DFT results

formula; space group; case; method; magnetization M [μB per atom]
HgFeCd2Te4; Pmm2; +0.75% axial strain in the [010] direction; HSE06; 0.0